Simulation summary

At the PBEsol level, Hf4Ru3Co (Pmmm) (+1% biaxial strain in the (001) plane, other dimensions held) shows an average nearest-neighbor distance of 2.751 angstrom, a shortest Co–X distance (X in the first shell) of 2.730 angstrom and a distance from cobalt to the furthest atom in its first coordination sphere of 2.785 angstrom.

At the PBEsol level, FeRh2Al (P4/mmm, no. 123) (UUD spin structure) shows an average nearest-neighbor distance of 2.564 angstrom.

At the r2SCAN level, PtVGeSi (P4mm, no. 99) (in the PtNiGeSi lattice) shows an average nearest-neighbor distance of 2.396 angstrom and a mean V-site bond distance (CN = 6) of 2.522 angstrom.

At the PBEsol level, Mn6ZnSn (P-6m2, no. 187) (in the Mn6ZnGe lattice) shows an average nearest-neighbor distance of 2.407 angstrom and a mean Sn-site bond distance (CN = 12) of 2.555 angstrom.

According to r2SCAN+D3(BJ), RuAu2O5 (I4mm) (on the lattice of RuCu2O5) has an average nearest-neighbor distance of 1.866 angstrom and a mean Au-site bond distance (CN = 4) of 1.987 angstrom.

At the PBEsol level, Cu5Sn (Cmmm) (on the lattice of Ni5Sn) shows an average nearest-neighbor distance of 2.482 angstrom and a mean Cu-site bond distance (CN = 12) of 2.545 angstrom.

According to HSE06, K2PbMnV2O8 (P-3m1, no. 164) (in the K2BaMnV2O8 lattice) has an average nearest-neighbor distance of 1.934 angstrom and a mean Pb-site bond distance (CN = 6) of 2.812 angstrom.

At the HSE06 level, Tl2Ni3Se4 (Fmmm, no. 69) (strained +3.6% in shear between [010] and [100]) shows an average nearest-neighbor distance of 2.568 angstrom, a shortest Tl–X distance (X in the first shell) of 3.437 angstrom and a distance from thallium to the furthest atom in its first coordination sphere of 3.876 angstrom.

At the r2SCAN level, ScNbRuIn (P4mm, no. 99) (uniaxial ε_[100] = +1.6%, ε_⊥ = 0) shows an average nearest-neighbor distance of 2.813 angstrom, a shortest Nb–X distance (X in the first shell) of 2.692 angstrom and a distance from niobium to the furthest atom in its first coordination sphere of 2.692 angstrom.

At the r2SCAN level, LaNa2BiS4 (P-1, no. 2) (uniaxial ε_[001] = -3%, ε_⊥ = 0) shows an average nearest-neighbor distance of 2.817 angstrom, a shortest Na–X distance (X in the first shell) of 2.798 angstrom and a distance from sodium to the furthest atom in its first coordination sphere of 3.018 angstrom.

At the HSE06 level, Y2C3N6 (R-3c) (+3.6% biaxial strain in the (0001) plane, other dimensions held) shows an average nearest-neighbor distance of 1.438 angstrom, a shortest Y–X distance (X in the first shell) of 2.391 angstrom and a distance from yttrium to the furthest atom in its first coordination sphere of 2.438 angstrom.

According to r2SCAN, VRh (P4/mmm) (+2.25% shear strain between [110] and [001]) has an average nearest-neighbor distance of 2.612 angstrom, a shortest Rh–X distance (X in the first shell) of 2.612 angstrom and a distance from rhodium to the furthest atom in its first coordination sphere of 2.719 angstrom.

At the HSE06 level, ordered Sn1.5Si1.5N4 (C2, no. 5) (uniaxial ε_[001] = +1.5%, ε_⊥ = 0) shows an average nearest-neighbor distance of 1.802 angstrom, a shortest Si–X distance (X in the first shell) of 1.709 angstrom and a distance from silicon to the furthest atom in its first coordination sphere of 1.809 angstrom.

According to r2SCAN, HfTiAsB (P63mc, no. 186) (in the HfTiAsP lattice) has an average nearest-neighbor distance of 2.514 angstrom and a mean B-site bond distance (CN = 6) of 2.460 angstrom.

At the r2SCAN level, BaMgAg2Al (I-4m2, no. 119) (uniaxial ε_[110] = +1%, ε_⊥ = 0) shows an average nearest-neighbor distance of 2.906 angstrom, a shortest Ag–X distance (X in the first shell) of 2.748 angstrom and a distance from silver to the furthest atom in its first coordination sphere of 3.015 angstrom.

According to HSE06, ordered Sr0.5Ca0.5SO4 (R-3, no. 148) (uniaxial ε_[0001] = +1.6%, ε_⊥ = 0) has an average nearest-neighbor distance of 1.659 angstrom, a shortest O–X distance (X in the first shell) of 1.468 angstrom and a distance from oxygen to the furthest atom in its first coordination sphere of 1.468 angstrom.

According to r2SCAN, KSnAs (P63mc, no. 186) (+2% biaxial (10-10) strain at constant perpendicular cell length) has an average nearest-neighbor distance of 2.939 angstrom, a shortest Sn–X distance (X in the first shell) of 2.736 angstrom and a distance from tin to the furthest atom in its first coordination sphere of 2.756 angstrom.

At the r2SCAN level, a 2D slab of Hg6TeS3Se2 (isotropic in-plane strain of +0.8%) shows an average nearest-neighbor distance of 2.553 angstrom, a vertical height h between the lowest and highest atoms of 7.237 angstrom, a shortest Te–X distance (X in the first shell) of 2.738 angstrom and a distance from tellurium to the furthest atom in its first coordination sphere of 2.771 angstrom.

At the rev-vdW-DF2 level, ordered Sn0.25Ge0.75Se0.5Te0.5 (Pm, no. 6) (strained +2.25% in shear between [010] and [001]) shows an average nearest-neighbor distance of 2.700 angstrom, a shortest Ge–X distance (X in the first shell) of 2.575 angstrom and a distance from germanium to the furthest atom in its first coordination sphere of 3.290 angstrom.

At the r2SCAN level, PtPd6Cu (P4/mmm, no. 123) (in the PtPd6Au lattice) shows an average nearest-neighbor distance of 2.762 angstrom and a mean Cu-site bond distance (CN = 12) of 2.765 angstrom.

At the r2SCAN level, MgNi2 (Pnma) (on the lattice of MgPd2) shows an average nearest-neighbor distance of 2.508 angstrom and a mean Ni-site bond distance (CN = 12) of 2.780 angstrom.

At the r2SCAN+D3(BJ) level, C10H7N3 (P-1) (+2.4% biaxial strain in the (010) plane, other dimensions held) shows an average nearest-neighbor distance of 1.149 angstrom, a shortest H–X distance (X in the first shell) of 1.013 angstrom and a distance from hydrogen to the furthest atom in its first coordination sphere of 1.083 angstrom.

At the r2SCAN level, Rb2PdNiH6 (P-3m1, no. 164) (in the K2PdNiH6 lattice) shows an average nearest-neighbor distance of 1.865 angstrom and a mean Rb-site bond distance (CN = 18) of 3.179 angstrom.

According to PBEsol, AgCrTeF2 (P4/mmm, no. 123) (UUD spin structure) has an average nearest-neighbor distance of 2.278 angstrom.

According to r2SCAN+D3(BJ), TaW3S7Te (P3m1) (+3% uniaxial strain along [11-20], other dimensions held) has an average nearest-neighbor distance of 2.447 angstrom, a shortest S–X distance (X in the first shell) of 2.401 angstrom and a distance from sulfur to the furthest atom in its first coordination sphere of 2.469 angstrom.

At the PBEsol level, LaRu2Si2 (I4/mmm, no. 139) (in the URu2Si2 lattice) shows an average nearest-neighbor distance of 2.494 angstrom and a mean La-site bond distance (CN = 16) of 3.143 angstrom.

According to r2SCAN, CoNi3Pd4 (R3m, no. 160) (in the CoNi3Cu4 lattice) has an average nearest-neighbor distance of 2.443 angstrom and a mean Pd-site bond distance (CN = 12) of 2.522 angstrom.

According to r2SCAN, KMoBr6 (R-3m, no. 166) (in the RbMoBr6 lattice) has an average nearest-neighbor distance of 2.651 angstrom and a mean K-site bond distance (CN = 12) of 3.742 angstrom.

According to r2SCAN, Y2Fe2In (Cmmm, no. 65) (+1.6% biaxial (010) strain at constant perpendicular cell length) has an average nearest-neighbor distance of 2.584 angstrom, a shortest Fe–X distance (X in the first shell) of 2.115 angstrom and a distance from iron to the furthest atom in its first coordination sphere of 2.115 angstrom.

According to r2SCAN, ScCuPb (P-62m, no. 189) (+1.6% biaxial (10-10) strain at constant perpendicular cell length) has an average nearest-neighbor distance of 2.821 angstrom, a shortest Pb–X distance (X in the first shell) of 2.722 angstrom and a distance from lead to the furthest atom in its first coordination sphere of 3.014 angstrom.

At the r2SCAN level, Pd2HfGe2 (I4/mmm) (on the lattice of Co2HfGe2) shows an average nearest-neighbor distance of 2.384 angstrom and a mean Pd-site bond distance (CN = 4) of 2.346 angstrom.

According to r2SCAN+D3(BJ), PF4 (P1, no. 1) (in the AsF4 lattice) has an average nearest-neighbor distance of 1.569 angstrom and a mean first-shell distance at the P site of 1.671 angstrom.